Calculated properties

Formula  Case  Functional  Remark  Result
metal–ferroelectric–metal stack (P4mm KNbO3 (001) film, VN (001) electrodes, short-circuited)  16 cation planes thick, ending in NbO2 below and KO above, rock-salt VN strained to fit the film, started as one domain, polarized away from the top interface  PBEsol with a finer k-mesh on r2SCAN+rVV10 geometries  the same calculation in HSE06 missed its lab check; sensitive to the k-mesh; carriers spilled into the film in r2SCAN+rVV10, so barriers and fields reflect a pinned band edge, not the interface  electron barrier height for polarization directed away from the interface -0.45 eV; Schottky barrier for electrons ΦBn (P toward the contact) -0.18 eV; p-type SBH (polarization away from the interface) 2.01 eV; depth of the valence-band maximum below the electrode Fermi level (P toward the interface) 1.73 eV
near-interface C interstitial in nitrided SiO2/4H-SiC on the polar faces  0.6 Å into the amorphous SiO2 from interface 2, the C face, (000-1), of 4H-SiC against nitrided SiO2, bonded to 1 N + 1 O + 1 Si at charge +2, bonded to 1 N + 1 O + 2 Si at charge -2  r²SCAN  one site in one model; shallow levels aren't counted; includes a wider rearrangement of the stack  stable charge state q at EF = EV (4H-SiC) 0.00 e; stable charge q for a Fermi energy at the 4H-SiC conduction-band edge -1 e
the reaction Si2Cl6* → 2 SiCl3* on Si-terminated tetragonal MoSi2(112) precovered with 1.8 C6H6 per nm²  1.65 nm² cell  harmonic transition-state theory on RPBE//rev-vdW-DF2  only an estimate, as no saddle converged; may be too fast, as any rise to the separated fragments isn't counted; further bonds break past the saddle  log10 of the unblocked reaction probability per gas-surface encounter at 300 °C (no blocking by the layer) -27.9
pristine Co(0001)  C atom (bonded to 2 O and C) of intact adsorbed tBuCOOH, at a coverage of 1.19/nm²  r2SCAN on r2SCAN+rVV10 geometries  -  atoms-in-molecules (AIM) charge on C in the ground state 1.52 e; final-state Bader charge of C, including the core-hole charge 0.33 e; site-resolved C spin moment in the electronic ground state -0.02 μ_B; spin magnetic moment localised on the carbon site with the core-level vacancy present 0.34 μ_B; adsorbate's uptake of Bader electrons in response to core ionisation (overstates the charge transfer) 1.03
(101) surface of α-cristobalite SiO2 with 4.9 Q³ silanols per nm²  reaction O-In(NMe2)2* + H2O → O-In(NMe2)(OH)* + HNMe2 (co-reactant's ligand exchange; following O-H* + In(NMe2)3 → O-In(NMe2)2* + HNMe2; the grafted In is bonded to one O and one OH of the surface), lateral cell size 1.63 nm²  HSE06-D3(BJ)//r2SCAN+rVV10  not checked against measurements; the starting surface has a lower form  initial-state adsorption energy ΔE_ads (negative if energetically favourable) -0.75 eV; final-state energy with the by-product desorbed, referenced to the isolated reactants -0.16 eV; reaction energy ΔEr before product desorption, referenced to the separated reactants -0.94 eV; desorption energy of the gas-phase product 0.78 eV
OH-terminated amorphous HfO2 (6.7 OH nm⁻²)  loss peak (mostly the O-H stretch of weakly hydrogen-bonded OH bonded to two Hf; the lower in wavenumber of 2 such) in the infrared difference spectrum (after less before, reacting groups only, field normal to the surface, 20 cm-1 line width) of the step O-H* + O-HfCl3* → (O)2HfCl2* + HCl (earlier: HfCl4 binds at O-H and loses Cl as HCl), A_cell = 1.2 nm²  r2SCAN+rVV10  such values missed their lab check in r2SCAN+rVV10; one small patch, and a learned potential made the glass; the product may have lower forms  harmonic frequency 3674 cm^-1
transition state of the gas-phase reaction CoCp(CO)2 + SiH(OSiH3)3 → CoH(CO)2 + Si(OSiH3)3(cyclo[CHCHCHCHCH])  singlet path; second reactant: a molecular model of a hydride; surface modeled: silica  ωB97X-D3(BJ)  spin-contaminated  absolute frequency of the imaginary mode 260 cm^-1; length of the additional Co-Si bond between the two reactants 2.83 Å; Co-Si Mayer bond order (extra bond between the reactants) 0.23; q_Hirshfeld (first reactant fragment) 0.34 e; magnitude of the net spin population on the first reactant's atoms 0.00
V_As+H near the interface of Al2O3 and Ga-terminated GaAs(001)  1.7 Å beneath interface 1 in GaAs, upper cation-terminated (001) GaAs–Al2O3 interface  HSE  one site in one model; one charge is only metastable; the passivant doesn't stay bonded at the defect; includes a wider rearrangement of the stack; its depth differs with its charge; this method missed its lab check  thermodynamic charge-state transition energy (+4/+2) from the valence band top of GaAs -0.54 eV; thermodynamic charge-state transition energy (+3/+2) from the valence band top of GaAs -1.41 eV; thermodynamic charge-state transition energy (0/-2) from the valence band top of GaAs 1.53 eV